{"compound": "Y5Zn2Bi", "space_group": "I4/mcm", "method": "DFT-PBEsol", "density of electronic states g(E) within roughly 0.4 eV on either side of the Fermi level [states/eV per atom]": 0.946}
{"compound": "auricupride (AuCu₃)", "system": "substitutional Ru impurity at the Cu site (Ru_Cu), on 1 of 24 sublattice sites", "method": "hybrid DFT (HSE06)", "density of electronic states g(E) within roughly 0.4 eV on either side of the Fermi level [states/eV per atom]": 0.251}
{"compound": "Ti1 V3", "space_group": "Fm-3m", "system": "substitutional Hf impurity at the Ti site (Hf_Ti), on 1 of 8 sublattice sites", "method": "HSE03", "density of electronic states g(E) within roughly 0.4 eV on either side of the Fermi level [states/eV per atom]": 1.423}
{"compound": "Sc8As3Se4", "space_group": "C2/m", "system": "Al substituting for As (site 2 of 2), 1 in 6", "method": "DFT-PBEsol", "density of electronic states g(E) within roughly 0.4 eV on either side of the Fermi level [states/eV per atom]": 0.477}
{"compound": "Co1 H6 K2 Mg1", "space_group": "P-3", "system": "neutral vacant H site (Vac_H), simulation box of 30 atoms", "method": "DFT-PBEsol", "density of electronic states g(E) within roughly 0.4 eV on either side of the Fermi level [states/eV per atom]": 0.223}
{"compound": "HfTi3Rh4Si4", "space_group": "Pm", "method": "DFT-PBEsol", "density of electronic states g(E) within roughly 0.4 eV on either side of the Fermi level [states/eV per atom]": 0.702, "Hill shear modulus [GPa]": 100.0, "E_VRH [GPa]": 257.9, "highest Γ-point phonon frequency of the simulation cell [cm-1]": 412.3, "mixing energy relative to TiRhSi and HfRhSi in the Pnma structure [meV/atom]": 3.695, "Poisson's ratio (Voigt–Reuss–Hill average)": 0.289}
{"compound": "Al5 Ni1 Rh6", "space_group": "Cmmm", "system": "substitutional Ge impurity at the Al site (Ge_Al) (site 1 of 3), on 1 of 15 sublattice sites", "method": "DFT-PBEsol", "density of electronic states g(E) within roughly 0.4 eV on either side of the Fermi level [states/eV per atom]": 0.557, "spin polarisation of the electronic states near the Fermi level [%]": -21.04, "total spin moment m_s of the cell [μB]": 1.901, "largest local magnetic moment (spin contribution) [μB]": 0.414}
{"compound": "N4 Sc4 Ti1", "space_group": "I4/m", "system": "substitutional Zr impurity at the Sc site (Zr_Sc), on 1 of 16 sublattice sites", "method": "r²SCAN+SOC", "density of electronic states g(E) within roughly 0.4 eV on either side of the Fermi level [states/eV per atom]": 0.435}
{"compound": "Ge3 La1 Ti1", "space_group": "P6₃/mmc", "system": "neutral vacant Ge site (Vac_Ge), simulation box of 30 atoms", "method": "hybrid DFT (HSE06)", "density of electronic states g(E) within roughly 0.4 eV on either side of the Fermi level [states/eV per atom]": 0.304}
{"compound": "Cu2 Fe1 Ge1 Se4", "space_group": "Fmm2", "system": "substitutional Zn impurity at the Cu site (Zn_Cu), on 1 of 8 sublattice sites", "method": "DFT-PBEsol", "density of electronic states g(E) within roughly 0.4 eV on either side of the Fermi level [states/eV per atom]": 0.405, "total spin moment m_s of the cell [μB]": 0.000, "largest local magnetic moment (spin contribution) [μB]": 2.941}
{"compound": "C1 N4 Ta5", "space_group": "P-6m2", "system": "substitutional W impurity at the Ta site (W_Ta) (site 3 of 3), dopant: W, 20%", "method": "HISS", "density of electronic states g(E) within roughly 0.4 eV on either side of the Fermi level [states/eV per atom]": 0.184}
{"compound": "Ag1 Cu4 U1", "space_group": "F-43m", "method": "BEEF-vdW", "remark": "not the ground state", "density of electronic states g(E) within roughly 0.4 eV on either side of the Fermi level [states/eV per atom]": 1.574, "spin polarisation of the electronic states near the Fermi level [%]": 71.64, "largest local magnetic moment (spin contribution) [μB]": 2.007}
{"compound": "Al8 Mn4 Sc1", "space_group": "I4/mmm", "system": "neutral vacant Al site (Vac_Al) (14-fold site), simulation box of 26 atoms", "method": "DFT (r2SCAN)", "density of electronic states g(E) within roughly 0.4 eV on either side of the Fermi level [states/eV per atom]": 0.552, "spin polarisation of the electronic states near the Fermi level [%]": -29.11, "total spin moment m_s of the cell [μB]": 19.29, "largest local magnetic moment (spin contribution) [μB]": 2.755}
{"compound": "Au1 C1 Ti3", "space_group": "Pm-3m", "method": "hybrid DFT (HSE06)", "density of electronic states g(E) within roughly 0.4 eV on either side of the Fermi level [states/eV per atom]": 0.316}
{"compound": "C2 Si7 Sn1", "space_group": "Cm", "system": "neutral vacant Si site (Vac_Si) (site 4 of 7), simulation box of 30 atoms", "method": "v2-sregTM", "remark": "doubtful: a missing or small moment may come from starting with too little spin, or none", "density of electronic states g(E) within roughly 0.4 eV on either side of the Fermi level [states/eV per atom]": 0.204}
{"compound": "Ti2C", "space_group": "Fd-3m", "system": "P substituting for C, 25% P", "method": "hybrid DFT (HSE06)", "density of electronic states g(E) within roughly 0.4 eV on either side of the Fermi level [states/eV per atom]": 0.508}